Relaxed structures from a DFT study of these cases:
- a 2-atom Mg cluster on monolayer MoTe2
- a single Mg adatom on monolayer MoTe2
- a 3-atom Mg cluster on monolayer MoTe2
- a 4-atom Mg cluster on monolayer MoTe2
- a 5-atom Mg cluster on monolayer MoTe2
- a 6-atom Mg cluster on monolayer MoTe2

They can include metastable forms and reference structures, such as a clean host or a free molecule. Learned potentials proposed many of the starting structures, and made any amorphous part.

A slab (MgMo16Te32), relaxed in r2SCAN+rVV10:
49
Lattice="14.1584 0 0 7.0792 12.2615 0 0 0 22.1" pbc="T T F"
Te 1.776 1.02 1.996
Te 5.31 1.023 1.994
Te 8.843 1.019 1.997
Te 12.389 1.022 2.002
Te 3.539 4.087 1.99
Te 7.079 4.087 1.99
Te 10.619 4.093 1.996
Te 14.16 4.093 1.996
Te 5.309 7.152 1.99
Te 8.849 7.152 1.992
Te 12.389 7.17 2.026
Te 15.929 7.152 1.994
Te 7.084 10.215 1.996
Te 10.634 10.21 2.026
Te 14.143 10.209 2.025
Te 17.692 10.214 1.997
Mo 3.549 0.016 3.793
Mo 7.069 0.014 3.793
Mo 1.771 3.066 3.785
Mo 5.308 3.07 3.785
Mo 8.847 3.066 3.786
Mo 12.39 3.072 3.792
Mo 3.543 6.127 3.785
Mo 7.077 6.13 3.784
Mo 10.601 6.132 3.793
Mo 14.177 6.131 3.793
Mo 5.309 9.195 3.786
Mo 8.841 9.18 3.793
Mo 12.389 9.196 3.844
Mo 15.935 9.18 3.793
Mo 7.085 12.259 3.792
Mo 17.693 12.259 3.791
Te 1.768 1.03 5.585
Te 5.309 1.043 5.595
Te 8.85 1.028 5.583
Te 12.388 1.022 5.581
Te 3.542 4.089 5.579
Te 7.076 4.09 5.577
Te 10.613 4.083 5.583
Te 14.165 4.082 5.585
Te 5.31 7.149 5.577
Te 8.832 7.143 5.596
Te 12.389 7.123 5.605
Te 15.946 7.141 5.595
Te 7.073 10.215 5.583
Te 10.594 10.233 5.605
Te 14.183 10.232 5.608
Te 17.704 10.215 5.583
Mg 12.386 9.195 7.96

A slab (MgMo16Te32), relaxed in r2SCAN+rVV10:
49
Lattice="14.1584 0 0 7.0792 12.2615 0 0 0 22.1" pbc="T T F"
Te 1.771 1.019 1.991
Te 5.309 1.026 1.999
Te 8.848 1.027 1.995
Te 12.389 1.022 1.988
Te 3.541 4.088 1.994
Te 7.081 4.106 2.019
Te 10.617 4.087 1.992
Te 14.157 4.089 1.991
Te 5.327 7.144 2.018
Te 8.832 7.143 2.021
Te 12.384 7.148 1.998
Te 15.932 7.15 1.999
Te 7.078 10.217 1.992
Te 10.613 10.216 1.999
Te 14.159 10.218 1.996
Te 17.701 10.215 1.995
Mo 0.002 0 3.784
Mo 3.539 0.001 3.79
Mo 7.08 0.002 3.792
Mo 10.621 0.002 3.785
Mo 5.297 3.068 3.793
Mo 8.863 3.068 3.794
Mo 12.389 3.067 3.784
Mo 15.926 3.064 3.784
Mo 3.536 6.118 3.793
Mo 7.078 6.13 3.842
Mo 10.624 6.115 3.794
Mo 14.159 6.13 3.789
Mo 5.319 9.207 3.793
Mo 8.837 9.209 3.793
Mo 12.388 9.196 3.79
Mo 15.93 9.196 3.792
Te 1.764 1.024 5.579
Te 5.306 1.019 5.585
Te 8.856 1.019 5.583
Te 12.392 1.024 5.576
Te 3.524 4.078 5.596
Te 7.079 4.062 5.609
Te 10.633 4.079 5.599
Te 14.158 4.081 5.579
Te 5.287 7.166 5.609
Te 8.872 7.166 5.605
Te 12.393 7.151 5.583
Te 15.924 7.151 5.584
Te 7.079 10.234 5.599
Te 10.619 10.222 5.583
Te 14.159 10.218 5.585
Te 17.699 10.226 5.583
Mg 7.083 6.132 8.105

A slab (MgMo16Te32), relaxed in r2SCAN+rVV10:
49
Lattice="14.1584 0 0 7.0792 12.2615 0 0 0 22.1" pbc="T T F"
Te 1.771 1.041 2.022
Te 5.312 1.023 1.993
Te 8.85 1.024 1.988
Te 12.39 1.023 1.994
Te 3.522 4.077 2.023
Te 7.071 4.085 1.998
Te 10.624 4.085 1.997
Te 14.175 4.078 2.022
Te 5.303 7.147 1.998
Te 12.393 7.15 1.994
Te 8.849 7.153 2.002
Te 15.93 7.154 1.993
Te 7.08 10.223 1.997
Te 10.619 10.223 1.993
Te 14.158 10.217 1.988
Te 17.7 10.217 1.989
Mo 3.557 -0.001 3.79
Mo 14.145 0.001 3.794
Mo 1.768 3.064 3.845
Mo 5.313 3.051 3.795
Mo 8.848 3.065 3.786
Mo 12.382 3.053 3.794
Mo 7.075 6.128 3.793
Mo 10.624 6.129 3.792
Mo 14.166 6.146 3.791
Mo 17.688 6.14 3.795
Mo 5.308 9.195 3.786
Mo 8.85 9.202 3.792
Mo 12.389 9.196 3.783
Mo 15.928 9.201 3.784
Mo 14.163 12.259 3.784
Mo 17.696 12.26 3.783
Te 1.773 0.992 5.606
Te 5.327 1.01 5.594
Te 8.85 1.019 5.579
Te 12.373 1.013 5.596
Te 3.562 4.1 5.612
Te 7.084 4.085 5.585
Te 10.612 4.087 5.585
Te 14.134 4.104 5.606
Te 5.31 7.158 5.585
Te 8.85 7.153 5.583
Te 12.386 7.161 5.586
Te 15.927 7.173 5.595
Te 7.075 10.212 5.585
Te 10.625 10.212 5.586
Te 14.16 10.219 5.58
Te 17.696 10.22 5.579
Mg 15.876 3.038 8.059

A slab (MgMo16Te32), relaxed in PBEsol:
49
Lattice="13.9651 0 0 6.9826 12.0942 0 0 0 21.7983" pbc="T T F"
Te 5.24 1.009 1.932
Te 8.729 1.01 1.928
Te 12.221 1.009 1.933
Te 6.974 4.029 1.937
Te 10.479 4.029 1.936
Te 5.231 7.049 1.937
Te 8.728 7.055 1.941
Te 12.224 7.052 1.933
Te 15.713 7.056 1.933
Te 6.983 10.084 1.936
Te 10.474 10.083 1.933
Te 13.964 10.078 1.927
Te 17.458 10.078 1.928
Te 1.747 1.027 1.961
Te 3.474 4.021 1.961
Te 13.982 4.023 1.961
Mo 3.508 -0.001 3.738
Mo 13.952 0.001 3.742
Mo 5.24 3.01 3.744
Mo 8.727 3.024 3.735
Mo 12.213 3.011 3.742
Mo 6.978 6.045 3.741
Mo 10.479 6.045 3.74
Mo 13.973 6.062 3.739
Mo 17.446 6.057 3.744
Mo 5.236 9.07 3.735
Mo 8.73 9.076 3.74
Mo 12.22 9.07 3.732
Mo 15.71 9.075 3.732
Mo 13.969 12.091 3.732
Mo 17.454 12.093 3.731
Mo 1.744 3.022 3.792
Te 8.729 1.005 5.536
Te 6.987 4.029 5.543
Te 10.467 4.031 5.542
Te 5.237 7.06 5.543
Te 8.729 7.056 5.54
Te 12.217 7.064 5.543
Te 6.979 10.073 5.542
Te 10.48 10.072 5.543
Te 13.966 10.079 5.537
Te 17.454 10.081 5.537
Te 1.749 0.979 5.563
Te 5.254 0.997 5.551
Te 12.204 0.999 5.553
Te 3.513 4.044 5.569
Te 13.941 4.048 5.563
Te 15.709 7.075 5.552
Mg 15.659 2.997 7.982

A slab (MgMo16Te32), relaxed in rev-vdW-DF2:
49
Lattice="14.1524 0 0 7.0762 12.2564 0 0 0 22.0907" pbc="T T F"
Te 1.769 1.037 2
Te 5.308 1.021 1.977
Te 8.845 1.023 1.974
Te 12.383 1.021 1.977
Te 3.525 4.078 2
Te 7.072 4.084 1.98
Te 10.618 4.084 1.98
Te 14.166 4.078 2
Te 5.304 7.147 1.98
Te 8.845 7.15 1.985
Te 12.387 7.147 1.98
Te 15.921 7.15 1.977
Te 7.077 10.218 1.98
Te 10.613 10.218 1.98
Te 14.151 10.213 1.974
Te 17.692 10.213 1.974
Mo 3.55 0.002 3.791
Mo 14.141 0.001 3.79
Mo 1.769 3.064 3.835
Mo 5.312 3.053 3.79
Mo 8.845 3.064 3.786
Mo 12.378 3.053 3.79
Mo 7.072 6.126 3.791
Mo 10.618 6.126 3.791
Mo 14.159 6.138 3.791
Mo 17.684 6.138 3.79
Mo 5.307 9.192 3.787
Mo 8.845 9.197 3.791
Mo 12.383 9.192 3.787
Mo 15.921 9.195 3.784
Mo 14.155 12.255 3.784
Mo 17.688 12.255 3.784
Te 1.769 0.998 5.617
Te 5.321 1.014 5.608
Te 8.845 1.019 5.595
Te 12.371 1.014 5.607
Te 3.558 4.097 5.617
Te 7.08 4.084 5.6
Te 10.611 4.083 5.6
Te 14.132 4.098 5.617
Te 8.845 7.149 5.598
Te 5.307 7.154 5.6
Te 12.383 7.153 5.601
Te 15.922 7.165 5.608
Te 7.073 10.211 5.6
Te 10.617 10.211 5.6
Te 14.155 10.215 5.595
Te 17.688 10.215 5.595
Mg 1.779 3.071 8.24

A slab (Mg2Mo16Te32), relaxed in r2SCAN+rVV10:
50
Lattice="14.1584 0 0 7.0792 12.2615 0 0 0 22.1" pbc="T T F"
Te 1.775 1.016 2.001
Te 5.307 1.01 1.991
Te 8.85 1.019 1.988
Te 12.392 1.04 2.018
Te 3.534 4.08 1.987
Te 7.079 4.085 1.991
Te 10.629 4.099 2.033
Te 14.158 4.073 1.973
Te 12.389 7.149 2.029
Te 15.921 7.149 1.996
Te 5.31 7.154 1.985
Te 8.856 7.153 2.006
Te 7.088 10.223 2.011
Te 10.614 10.209 1.996
Te 14.156 10.218 1.992
Te 17.703 10.226 2.005
Mo 0.007 0.007 3.802
Mo 7.084 0 3.787
Mo 10.605 0.013 3.798
Mo 8.83 3.04 3.787
Mo 5.304 3.057 3.778
Mo 12.431 3.089 3.814
Mo 15.918 3.066 3.781
Mo 3.547 6.128 3.779
Mo 7.066 6.132 3.783
Mo 14.17 6.074 3.78
Mo 10.602 6.156 3.827
Mo 5.313 9.187 3.794
Mo 8.857 9.195 3.808
Mo 12.385 9.225 3.797
Mo 15.922 9.205 3.789
Mo 10.622 12.248 3.789
Te 1.786 1.023 5.585
Te 5.309 1.021 5.576
Te 8.837 1.015 5.595
Te 12.391 1.031 5.596
Te 3.545 4.083 5.57
Te 7.06 4.077 5.576
Te 10.596 4.077 5.594
Te 14.178 4.088 5.617
Te 5.297 7.146 5.587
Te 15.933 7.146 5.566
Te 8.82 7.163 5.592
Te 12.412 7.179 5.598
Te 7.074 10.225 5.591
Te 10.624 10.221 5.611
Te 14.166 10.228 5.587
Te 17.697 10.219 5.581
Mg 12.378 4.498 8.136
Mg 10.632 6.937 8.099

A slab (Mg2Mo16Te32), relaxed in r2SCAN+rVV10:
50
Lattice="14.1584 0 0 7.0792 12.2615 0 0 0 22.1" pbc="T T F"
Te 1.769 1.021 1.988
Te 5.311 1.027 1.992
Te 8.851 1.029 2.007
Te 12.39 1.025 1.991
Te 3.542 4.091 1.996
Te 7.075 4.09 1.992
Te 10.623 4.088 1.996
Te 14.158 4.091 1.996
Te 5.317 7.15 1.999
Te 8.849 7.142 2.027
Te 12.379 7.149 1.998
Te 15.926 7.145 2.01
Te 7.074 10.219 1.987
Te 10.627 10.219 1.989
Te 14.156 10.212 2.006
Te 17.701 10.212 2.004
Mo 3.542 0.004 3.783
Mo 7.071 0 3.792
Mo 14.155 0.001 3.784
Mo 1.771 3.062 3.784
Mo 5.304 3.067 3.791
Mo 8.846 3.09 3.783
Mo 12.397 3.064 3.791
Mo 3.546 6.125 3.796
Mo 7.048 6.104 3.804
Mo 10.649 6.105 3.804
Mo 14.146 6.124 3.796
Mo 5.321 9.197 3.795
Mo 8.848 9.24 3.782
Mo 12.377 9.192 3.797
Mo 15.929 9.192 3.8
Mo 17.709 12.259 3.792
Te 1.769 1.025 5.578
Te 5.303 1.021 5.584
Te 8.851 1.025 5.57
Te 12.396 1.018 5.587
Te 3.53 4.078 5.592
Te 7.068 4.073 5.609
Te 10.631 4.07 5.606
Te 14.17 4.075 5.592
Te 12.384 7.149 5.614
Te 15.927 7.146 5.586
Te 5.311 7.152 5.609
Te 8.848 7.188 5.574
Te 7.077 10.236 5.592
Te 10.619 10.238 5.59
Te 14.156 10.218 5.589
Te 17.7 10.218 5.593
Mg 7.3 6.032 8.077
Mg 10.405 6.048 8.066

A slab (Mg2Mo16Te32), relaxed in r2SCAN+rVV10:
50
Lattice="14.1584 0 0 7.0792 12.2615 0 0 0 22.1" pbc="T T F"
Te 1.776 1.027 1.986
Te 5.315 1.02 1.99
Te 8.846 1.016 1.991
Te 12.378 1.028 2.028
Te 3.531 4.089 2.003
Te 7.087 4.082 2.005
Te 10.623 4.091 1.993
Te 14.151 4.083 1.999
Te 8.853 7.148 1.991
Te 12.393 7.15 1.997
Te 5.304 7.159 2.003
Te 15.921 7.157 2.014
Te 7.077 10.21 1.986
Te 10.62 10.217 1.986
Te 14.162 10.215 1.997
Te 17.698 10.227 2
Mo 3.544 0.001 3.782
Mo 1.763 3.055 3.795
Mo 5.303 3.058 3.789
Mo 8.871 3.051 3.781
Mo 12.381 3.109 3.805
Mo 7.082 6.139 3.79
Mo 10.624 6.138 3.792
Mo 14.146 6.126 3.8
Mo 17.695 6.132 3.8
Mo 5.315 9.207 3.795
Mo 8.851 9.192 3.782
Mo 12.385 9.198 3.785
Mo 15.926 9.209 3.8
Mo 7.12 12.238 3.778
Mo 17.655 12.249 3.805
Mo 14.155 12.254 3.791
Te 1.788 1.012 5.59
Te 5.304 1.018 5.584
Te 8.827 1.02 5.611
Te 12.421 1.003 5.57
Te 3.539 4.085 5.59
Te 7.082 4.085 5.567
Te 10.61 4.107 5.612
Te 14.156 4.084 5.616
Te 5.311 7.155 5.59
Te 8.85 7.159 5.583
Te 12.384 7.168 5.597
Te 15.924 7.155 5.588
Te 7.097 10.207 5.59
Te 10.619 10.218 5.578
Te 14.143 10.214 5.596
Te 17.699 10.223 5.615
Mg 10.652 0.244 8.037
Mg 12.209 2.921 8.024

A slab (Mg2Mo16Te32), relaxed in r2SCAN+rVV10:
50
Lattice="14.1584 0 0 7.0792 12.2615 0 0 0 22.1" pbc="T T F"
Te 1.76 1.027 2.025
Te 5.314 1.027 1.988
Te 8.855 1.02 1.993
Te 12.387 1.017 1.993
Te 3.533 4.084 2.001
Te 7.072 4.089 2.003
Te 10.625 4.084 2.005
Te 14.162 4.092 1.994
Te 12.393 7.149 1.993
Te 5.302 7.157 2.012
Te 8.844 7.157 2.003
Te 15.932 7.15 1.998
Te 7.078 10.226 2.002
Te 10.618 10.211 1.988
Te 14.159 10.217 1.986
Te 17.702 10.215 1.997
Mo 5.305 3.057 3.795
Mo 8.843 3.061 3.79
Mo 12.408 3.052 3.782
Mo 15.92 3.103 3.803
Mo 7.077 6.132 3.8
Mo 10.621 6.138 3.791
Mo 14.163 6.137 3.793
Mo 17.688 6.128 3.8
Mo 8.855 9.204 3.795
Mo 12.392 9.194 3.783
Mo 15.923 9.2 3.786
Mo 19.463 9.206 3.799
Mo 10.654 12.241 3.78
Mo 14.162 12.259 3.783
Mo 17.698 12.253 3.792
Mo 21.2 12.253 3.804
Te 1.8 1.003 5.573
Te 5.327 1.012 5.589
Te 8.845 1.018 5.582
Te 12.37 1.019 5.61
Te 3.536 4.085 5.61
Te 7.079 4.085 5.591
Te 10.621 4.086 5.569
Te 14.151 4.105 5.606
Te 5.305 7.155 5.589
Te 8.85 7.154 5.59
Te 12.389 7.159 5.584
Te 15.924 7.168 5.595
Te 7.08 10.223 5.61
Te 10.635 10.208 5.59
Te 14.159 10.218 5.58
Te 17.683 10.214 5.595
Mg 14.199 0.247 8.074
Mg 15.74 2.942 8.069

A slab (Mg2Mo16Te32), relaxed in r2SCAN+rVV10:
50
Lattice="14.1584 0 0 7.0792 12.2615 0 0 0 22.1" pbc="T T F"
Te 1.775 1.019 2
Te 5.31 1.027 1.992
Te 8.844 1.019 2
Te 12.389 1.022 2.003
Te 3.539 4.087 1.995
Te 7.079 4.086 1.995
Te 10.619 4.092 1.997
Te 14.158 4.092 1.998
Te 8.84 7.148 1.985
Te 15.935 7.149 1.989
Te 5.309 7.153 1.994
Te 12.389 7.162 2.018
Te 7.084 10.215 1.998
Te 10.625 10.215 2.014
Te 14.154 10.216 2.012
Te 17.694 10.215 1.999
Mo 3.556 0.026 3.796
Mo 7.064 0.024 3.795
Mo 5.309 3.066 3.79
Mo 8.852 3.065 3.79
Mo 12.389 3.07 3.795
Mo 15.925 3.065 3.79
Mo 3.54 6.13 3.79
Mo 7.079 6.131 3.789
Mo 10.581 6.131 3.79
Mo 14.194 6.129 3.793
Mo 5.31 9.198 3.789
Mo 8.835 9.164 3.79
Mo 12.392 9.206 3.813
Mo 15.943 9.168 3.793
Mo 7.083 12.26 3.795
Mo 17.694 12.26 3.795
Te 1.768 1.028 5.586
Te 5.31 1.046 5.606
Te 8.851 1.029 5.586
Te 12.389 1.022 5.587
Te 3.541 4.088 5.582
Te 7.078 4.088 5.582
Te 10.614 4.086 5.585
Te 14.162 4.084 5.586
Te 8.828 7.14 5.604
Te 12.388 7.128 5.584
Te 15.949 7.141 5.605
Te 5.31 7.151 5.582
Te 7.075 10.214 5.584
Te 10.597 10.229 5.593
Te 14.18 10.229 5.598
Te 17.704 10.215 5.585
Mg 12.383 9.182 7.763
Mg 11.786 7.94 10.503

A slab (Mg2Mo16Te32), relaxed in PBEsol:
50
Lattice="13.9651 0 0 6.9826 12.0942 0 0 0 21.7983" pbc="T T F"
Te 5.24 1.014 1.926
Te 8.735 1.006 1.929
Te 12.222 1.001 1.934
Te 3.481 4.025 1.939
Te 6.975 4.033 1.94
Te 10.48 4.027 1.943
Te 13.973 4.032 1.935
Te 8.723 7.061 1.94
Te 12.225 7.05 1.929
Te 15.713 7.05 1.936
Te 6.983 10.091 1.939
Te 10.47 10.072 1.926
Te 13.965 10.078 1.923
Te 17.461 10.078 1.935
Te 1.734 1.014 1.974
Te 5.23 7.059 1.951
Mo 6.986 0 3.728
Mo 5.229 3.017 3.743
Mo 8.722 3.017 3.736
Mo 12.24 3.011 3.731
Mo 6.981 6.048 3.745
Mo 17.445 6.04 3.746
Mo 10.477 6.056 3.736
Mo 13.969 6.051 3.74
Mo 8.73 9.081 3.744
Mo 12.222 9.067 3.729
Mo 15.706 9.073 3.731
Mo 19.202 9.084 3.746
Mo 10.51 12.073 3.73
Mo 17.455 12.089 3.74
Mo 15.705 3.063 3.761
Mo 20.91 12.081 3.761
Te 1.78 0.989 5.536
Te 5.255 0.999 5.546
Te 8.723 1.004 5.539
Te 6.983 4.03 5.545
Te 10.475 4.031 5.524
Te 5.232 7.058 5.542
Te 8.73 7.056 5.545
Te 12.22 7.062 5.539
Te 15.707 7.07 5.55
Te 10.49 10.067 5.547
Te 13.966 10.078 5.534
Te 17.441 10.075 5.549
Te 12.197 1.009 5.569
Te 3.493 4.032 5.573
Te 13.953 4.049 5.57
Te 6.982 10.077 5.573
Mg 13.997 0.206 8.036
Mg 15.553 2.89 8.036

A slab (Mg2Mo16Te32), relaxed in rev-vdW-DF2:
50
Lattice="14.1524 0 0 7.0762 12.2564 0 0 0 22.0907" pbc="T T F"
Te 1.761 1.026 2.011
Te 5.308 1.025 1.975
Te 8.849 1.02 1.975
Te 12.384 1.017 1.98
Te 3.532 4.081 1.983
Te 7.07 4.086 1.984
Te 10.621 4.082 1.986
Te 14.156 4.087 1.98
Te 12.387 7.147 1.975
Te 15.924 7.147 1.979
Te 5.303 7.152 1.989
Te 8.842 7.154 1.984
Te 7.076 10.221 1.983
Te 10.613 10.211 1.975
Te 14.152 10.214 1.972
Te 17.694 10.213 1.979
Mo 7.08 0 3.783
Mo 5.303 3.057 3.793
Mo 8.841 3.058 3.788
Mo 12.4 3.055 3.783
Mo 15.916 3.096 3.806
Mo 7.074 6.129 3.794
Mo 10.617 6.135 3.788
Mo 14.155 6.133 3.79
Mo 17.683 6.126 3.793
Mo 8.849 9.2 3.792
Mo 12.385 9.189 3.784
Mo 15.918 9.194 3.783
Mo 19.458 9.2 3.794
Mo 10.642 12.24 3.787
Mo 21.198 12.245 3.806
Mo 17.688 12.251 3.79
Te 1.79 1.009 5.599
Te 5.322 1.015 5.605
Te 8.841 1.019 5.598
Te 12.366 1.02 5.619
Te 3.54 4.088 5.618
Te 7.077 4.085 5.602
Te 10.615 4.085 5.586
Te 14.145 4.101 5.62
Te 8.846 7.15 5.602
Te 5.304 7.151 5.6
Te 12.384 7.154 5.599
Te 15.919 7.162 5.605
Te 7.076 10.211 5.618
Te 10.627 10.204 5.605
Te 14.153 10.213 5.594
Te 17.678 10.21 5.605
Mg 14.161 0.195 8.241
Mg 15.761 2.954 8.242

A slab (Mg2Mo16Te32), relaxed in PBEsol:
50
Lattice="13.9651 0 0 6.9826 12.0942 0 0 0 21.7983" pbc="T T F"
Te 1.751 1.003 1.93
Te 5.241 1.004 1.937
Te 8.72 1.011 1.95
Te 12.215 1.014 1.942
Te 3.492 4.032 1.924
Te 6.988 4.031 1.935
Te 10.474 4.044 1.941
Te 13.961 4.025 1.925
Te 8.733 7.047 1.931
Te 5.243 7.054 1.93
Te 15.715 7.061 1.926
Te 6.988 10.073 1.945
Te 10.481 10.079 1.935
Te 13.955 10.073 1.937
Te 17.446 10.081 1.941
Te 12.208 7.061 1.973
Mo 3.495 0.005 3.74
Mo 10.471 0.002 3.746
Mo 13.968 0.008 3.738
Mo 1.747 3.022 3.728
Mo 5.232 3.027 3.731
Mo 8.726 3.033 3.745
Mo 12.224 3.034 3.745
Mo 3.495 6.045 3.73
Mo 6.986 6.044 3.738
Mo 14.004 6.023 3.729
Mo 8.748 9.053 3.731
Mo 15.701 9.063 3.744
Mo 19.194 9.065 3.738
Mo 13.955 12.087 3.746
Mo 10.432 6.035 3.76
Mo 12.215 9.113 3.759
Te 1.747 1.016 5.539
Te 5.233 1.023 5.55
Te 8.723 1.011 5.544
Te 12.222 1.008 5.547
Te 3.492 4.03 5.534
Te 6.968 4.03 5.548
Te 13.983 4.02 5.548
Te 12.253 7.036 5.529
Te 15.73 7.046 5.547
Te 5.235 7.05 5.538
Te 6.984 10.076 5.524
Te 17.455 10.078 5.546
Te 10.473 4.03 5.57
Te 8.705 7.056 5.575
Te 10.459 10.096 5.567
Te 13.965 10.08 5.574
Mg 10.566 6.201 8.026
Mg 12.057 8.947 8

A slab (Mg2Mo16Te32), relaxed in rev-vdW-DF2:
50
Lattice="14.1524 0 0 7.0762 12.2564 0 0 0 22.0907" pbc="T T F"
Te 1.773 1.021 1.978
Te 5.308 1.02 1.979
Te 8.842 1.021 1.987
Te 12.381 1.022 1.983
Te 3.535 4.087 1.972
Te 7.076 4.084 1.977
Te 10.615 4.095 1.982
Te 14.153 4.085 1.974
Te 5.309 7.149 1.977
Te 8.846 7.145 1.977
Te 12.376 7.156 2.009
Te 15.923 7.152 1.976
Te 7.082 10.21 1.987
Te 10.62 10.214 1.984
Te 14.146 10.208 1.984
Te 17.687 10.213 1.984
Mo 0.002 0.005 3.79
Mo 3.542 0.007 3.792
Mo 7.068 0 3.792
Mo 10.612 0.001 3.795
Mo 1.77 3.064 3.786
Mo 5.301 3.067 3.783
Mo 8.843 3.07 3.789
Mo 12.388 3.069 3.789
Mo 3.541 6.126 3.785
Mo 7.075 6.123 3.788
Mo 10.585 6.122 3.803
Mo 14.178 6.115 3.787
Mo 5.304 9.188 3.791
Mo 8.857 9.179 3.784
Mo 12.381 9.22 3.809
Mo 15.92 9.186 3.792
Te 1.769 1.026 5.6
Te 5.306 1.034 5.606
Te 8.842 1.026 5.6
Te 12.384 1.024 5.603
Te 3.54 4.085 5.596
Te 7.067 4.081 5.602
Te 10.613 4.082 5.614
Te 14.16 4.076 5.604
Te 5.306 7.145 5.598
Te 8.828 7.146 5.618
Te 12.403 7.135 5.6
Te 15.936 7.144 5.606
Te 7.078 10.213 5.588
Te 10.606 10.229 5.619
Te 14.157 10.218 5.619
Te 17.691 10.213 5.604
Mg 12.261 9.101 8.166
Mg 10.644 6.385 8.323

A slab (Mg3Mo16Te32, net moment 2 μB), relaxed in r2SCAN+rVV10:
51
Lattice="14.1584 0 0 7.0792 12.2615 0 0 0 22.1" pbc="T T F"
Te 8.887 7.172 1.944
Te 15.876 7.184 1.937
Te 1.761 1.021 2.002
Te 5.312 1.002 1.985
Te 8.851 1.016 2.009
Te 12.392 1.018 2.021
Te 3.551 4.102 2.032
Te 7.093 4.079 1.987
Te 10.632 4.102 1.989
Te 14.159 4.102 1.998
Te 12.388 7.164 1.988
Te 7.073 10.205 2.007
Te 10.611 10.219 2.005
Te 14.154 10.22 1.988
Te 17.699 10.205 2.037
Te 5.307 7.101 2.061
Mo 3.54 0.005 3.793
Mo 10.618 0.011 3.808
Mo 5.351 3.012 3.791
Mo 8.871 3.084 3.781
Mo 12.388 3.093 3.793
Mo 15.908 3.061 3.793
Mo 7.231 6.121 3.782
Mo 10.619 6.159 3.785
Mo 14.159 6.161 3.789
Mo 17.525 6.191 3.797
Mo 5.334 9.195 3.81
Mo 8.849 9.165 3.795
Mo 12.389 9.199 3.789
Mo 15.883 9.168 3.799
Mo 7.087 12.243 3.805
Mo 14.14 12.239 3.794
Te 5.328 7.062 5.506
Te 1.779 1.032 5.591
Te 5.306 1.005 5.602
Te 12.401 1.049 5.588
Te 8.829 1.05 5.563
Te 3.549 4.092 5.553
Te 7.097 4.079 5.58
Te 10.625 4.115 5.586
Te 14.162 4.111 5.584
Te 8.894 7.157 5.632
Te 12.383 7.161 5.584
Te 7.106 10.198 5.609
Te 10.621 10.217 5.577
Te 14.138 10.214 5.606
Te 17.67 10.193 5.607
Te 15.862 7.175 5.66
Mg 10.565 0.16 7.821
Mg 5.387 8.927 7.76
Mg 16.957 9.77 8.733

A slab (Mg3Mo16Te32), relaxed in r2SCAN+rVV10:
51
Lattice="14.1584 0 0 7.0792 12.2615 0 0 0 22.1" pbc="T T F"
Te 1.771 1.022 1.998
Te 5.309 1.028 2.015
Te 8.848 1.022 1.998
Te 12.389 1.019 1.99
Te 3.542 4.082 1.989
Te 7.077 4.082 1.989
Te 10.616 4.089 1.99
Te 14.161 4.089 1.99
Te 5.309 7.153 2.027
Te 8.852 7.157 1.989
Te 12.389 7.153 1.997
Te 15.925 7.157 1.989
Te 7.085 10.218 1.989
Te 10.613 10.214 2.016
Te 14.164 10.215 2.016
Te 17.692 10.219 1.989
Mo 3.533 0.004 3.802
Mo 7.086 0.004 3.802
Mo 10.622 0.003 3.787
Mo 14.155 0.003 3.787
Mo 5.31 3.086 3.801
Mo 8.853 3.067 3.787
Mo 12.388 3.065 3.78
Mo 15.925 3.067 3.787
Mo 7.124 6.105 3.785
Mo 10.62 6.127 3.787
Mo 14.158 6.128 3.787
Mo 17.653 6.105 3.785
Mo 8.831 9.186 3.801
Mo 12.389 9.188 3.802
Mo 15.946 9.186 3.801
Mo 19.467 9.248 3.785
Te 1.761 1.027 5.587
Te 5.309 1.026 5.591
Te 8.858 1.027 5.587
Te 12.389 1.034 5.584
Te 3.525 4.088 5.602
Te 7.094 4.088 5.602
Te 10.629 4.082 5.584
Te 14.149 4.082 5.583
Te 8.856 7.139 5.602
Te 12.388 7.142 5.587
Te 15.921 7.139 5.602
Te 5.308 7.152 5.583
Te 7.071 10.231 5.602
Te 10.616 10.216 5.591
Te 14.162 10.216 5.591
Te 17.706 10.231 5.602
Mg 3.773 6.266 8.081
Mg 6.845 6.265 8.079
Mg 5.309 8.925 8.081

A slab (Mg3Mo16Te32), relaxed in r2SCAN+rVV10:
51
Lattice="14.1584 0 0 7.0792 12.2615 0 0 0 22.1" pbc="T T F"
Te 1.77 1.026 1.992
Te 5.308 1.028 1.991
Te 8.849 1.022 2.034
Te 12.391 1.028 1.991
Te 3.544 4.085 2.018
Te 7.073 4.086 1.991
Te 10.625 4.086 1.992
Te 14.154 4.085 2.018
Te 8.849 7.148 1.987
Te 5.306 7.15 1.992
Te 12.392 7.15 1.992
Te 15.928 7.158 2.018
Te 7.075 10.22 1.987
Te 10.623 10.22 1.988
Te 14.163 10.213 1.991
Te 17.694 10.213 1.991
Mo 0.004 0.002 3.782
Mo 3.536 0.004 3.782
Mo 1.77 3.054 3.803
Mo 5.324 3.057 3.808
Mo 8.848 3.111 3.792
Mo 12.374 3.057 3.808
Mo 3.549 6.136 3.803
Mo 7.075 6.133 3.782
Mo 10.623 6.133 3.782
Mo 14.149 6.137 3.803
Mo 5.309 9.192 3.782
Mo 8.849 9.196 3.775
Mo 12.39 9.191 3.782
Mo 15.929 9.213 3.808
Mo 14.119 12.239 3.792
Mo 17.737 12.238 3.792
Te 1.77 1.01 5.59
Te 5.305 1.014 5.601
Te 8.848 1.021 5.585
Te 12.393 1.014 5.6
Te 3.542 4.086 5.595
Te 7.083 4.095 5.601
Te 10.615 4.095 5.6
Te 14.156 4.086 5.594
Te 5.32 7.159 5.59
Te 8.849 7.162 5.574
Te 12.378 7.159 5.59
Te 15.928 7.155 5.595
Te 7.088 10.213 5.574
Te 10.611 10.213 5.573
Te 14.149 10.217 5.601
Te 17.707 10.218 5.601
Mg 7.322 1.903 8.124
Mg 10.378 1.901 8.126
Mg 15.926 11.517 8.121
